Simulation summary

Crystal  Space group  Case  Theory  Remark  Result
wurtzite gallium nitride  -  Ag_i center  DD-RSH-CAM + a hydrogenic model with r2SCAN's band mass  a lower state may be missing; less sure for a partly filled d or f shell; this method missed its lab check  transition level above valence band (+1/0) 3.61 eV; transition level below conduction band (+1/0) 0.03 eV
isolated Li⁰–C⁰ atom pair  -  energies in the center-of-mass system, collision at zero impact parameter, lowest state found  scalar-relativistic r2SCAN  not checked against measurements  distance of closest approach (at 1000 eV) 0.1348 Å; distance of closest approach (at 3000 eV) 0.0615 Å
Ru2Si  Pnma  0.2 at.% excess Si  RPBE + dilute-defect thermodynamics  the same calculation in r2SCAN missed its lab check on diffusion in compounds  effective activation energy at 300 °C of diffusion by the Ru vacancy, formation plus migration (along a) 2.71 eV; effective activation energy at 300 °C of diffusion by the Si vacancy, formation plus migration (along a) 5.38 eV
interstitial H near the a-HfO2/a-SiO2 interface  -  3.8 Å inside a-HfO2 from interface 1, coordinated by 1 O (q = +1) or 3 Hf (q = -1)  r2SCAN meta-GGA  one site in one model; one charge is only metastable; the same calculation in HSE06 missed its lab check  transition level above valence band of amorphous HfO2 (+1/0) 5.08 eV
Ru(CH3CH)Cp(CO)2 adsorbed on Ru(0001)  -  -  rev-vdW-DF2  some starts fell apart, so it may be short-lived  shortest bond from adsorbate Ru to surface Ru 2.73 Å; shortest bond from adsorbate C to surface Ru 2.05 Å; shortest bond from adsorbate H to surface Ru 1.88 Å; shortest bond from adsorbate O to surface Ru 2.13 Å; longest Ru-C bond length within the adsorbate 2.29 Å; longest C-C bond length within the adsorbate 1.52 Å
bare non-crystalline InGaZnO4  -  C atom (in a molecule with no bond to the surface; bonded to H and 3 F) of intact adsorbed CHF3, adsorbate coverage of 0.86 per nm²  r2SCAN on r2SCAN+rVV10 geometries  one small patch, and a learned potential made the glass  Bader charge of C (ground state) 1.72 e
amorphous multicomponent oxide with In, Ga and Zn cations in a mole ratio of 1:1:2  -  Ga atom (bonded to 4 O at 1.80 to 1.87 Å), non-defective cell, melt-quench realization 2  LAK on r2SCAN geometries  such values missed their lab check; a learned potential made the glass; the sign means little, as η is near 1  quadrupole coupling C_Q of ⁷¹Ga 12.8 MHz
zinc-blende boron arsenide  -  Hf_B center, defect charge +1, Hf in a relaxed off-site position, scattering by free carriers excluded  r2SCAN + T-matrix and Boltzmann transport  this method missed its lab check on dopants that give free carriers; rough, as it's largely extrapolated to long waves  lattice thermal conductivity at 300 K (1e21 defects/cm³) 25.4 W/(m K)
a-Si:H supercell of composition H12Si108 (hydrogen atomic fraction 10%)  -  reaction Si-Si + HF → Si-F + H-Si of one molecule with one Si-Si bond, single site chosen for low TS energy: bond length 2.45 Å, attacked Si bound to 4 Si, leaving Si bound to 4 Si at 102°, 114° and 118° to the reacting bond  r2SCAN+rVV10  barely checked against measurements; a learned potential made the glass; other bonds change too; probably about 0.2 eV too low, to judge by coupled cluster on molecules; the highest of 4 saddles; a higher saddle may lie on the way  activation barrier (from the molecule's lowest state beside the bond) 0.82 eV
Ni(cyclo[CCHCHCHCH]) adsorbed on Al/Ni-terminated NiAl(110)  -  -  r2SCAN+rVV10//rev-vdW-DF2  the same calculation in rev-vdW-DF2 missed its lab check  formation energy (against Ni(s), CH4(g) and H2(g)) 7.14 eV
La-substituted wurtzite Zn0.67Mg0.33O (cation-site fraction 8.33%) with compensating cation vacancies (cation-site fraction 4.17%)  -  fully relaxed, single Zn26Mg16La4O48 SQS  GGA-PBEsol  not checked against measurements  electromechanical coupling kt² 14.6 %
one Pb atom on free-standing monolayer 1H-MoS2 with a vacancy of one Mo and three of its S neighbours (cut from the upper face)  -  where it lands from below  r2SCAN+rVV10  this method missed its lab check  height above the sheet's mid-plane -2.79 Å